DFT results

Crystal	System	Method	Remark	Result
V substituting for Ta in amorphous TaC	mean across local environments, one per site	PBEsol on r²SCAN geometries	not checked against measurements; a learned potential made the glass; some hops differ from the host atom's; sites were chosen for an easy hop of the host's atom	dopant–vacancy pair binding energy, adjacent Ta vacancy, positive if attractive -0.16 eV; vacancy-hop activation energy relative to Ta self-diffusion (migration barrier difference minus binding energy) -0.10 eV
Cu_Ta in a-Ta<sub>4</sub>N<sub>5</sub>	mean across local environments, one per site	PBEsol on r²SCAN geometries	not checked against measurements; a learned potential made the glass; some hops differ from the host atom's; only 1 site gave a value; sites were chosen for an easy hop of the host's atom	dopant–vacancy pair binding energy, adjacent Ta vacancy, positive if attractive -0.96 eV
Au_Ta in a-Ta<sub>50</sub>N<sub>32</sub>O<sub>18</sub>	mean across local environments, one per site	PBEsol on r²SCAN geometries	not checked against measurements; a learned potential made the glass; only 1 site gave a value; sites were chosen for an easy hop of the host's atom	dopant–vacancy pair binding energy, adjacent Ta vacancy, positive if attractive -0.52 eV
V substituting for Ta in amorphous Ir<sub>45</sub>Ta<sub>55</sub>	mean across local environments, one per site	RPBE on r²SCAN geometries	not checked against measurements; a learned potential made the glass; only 2 sites gave a value; sites were chosen for an easy hop of the host's atom	dopant–vacancy pair binding energy, adjacent Ta vacancy, positive if attractive -0.59 eV; migration barrier into a neighboring Ta vacancy 0.67 eV
Sn_Ta in a-Ta<sub>50</sub>N<sub>32</sub>O<sub>18</sub>	mean across local environments, one per site	RPBE on r²SCAN geometries	not checked against measurements; a learned potential made the glass; some hops differ from the host atom's; sites were chosen for an easy hop of the host's atom	dopant–vacancy pair binding energy, adjacent Ta vacancy, positive if attractive 0.17 eV
P on Ta's site in amorphous TaB2	mean over sites	DFT (r2SCAN)	not checked against measurements; a learned potential made the glass; some hops differ from the host atom's; sites were chosen for an easy hop of the host's atom	dopant–vacancy pair binding energy, adjacent Ta vacancy, positive if attractive 0.35 eV
P on Ta's site in amorphous Ir45Ta55	mean over sites	RPBE on r²SCAN geometries	not checked against measurements; a learned potential made the glass; only 1 site gave a value; sites were chosen for an easy hop of the host's atom	dopant–vacancy pair binding energy, adjacent Ta vacancy, positive if attractive -0.52 eV
Be_Ta in a-Cu<sub>50</sub>Ta<sub>50</sub>	mean across local environments, one per site	DFT (r2SCAN)	not checked against measurements; a learned potential made the glass; only 2 sites gave a value; sites were chosen for an easy hop of the host's atom	dopant–vacancy pair binding energy, adjacent Ta vacancy, positive if attractive -0.38 eV; migration barrier into a neighboring Ta vacancy 0.33 eV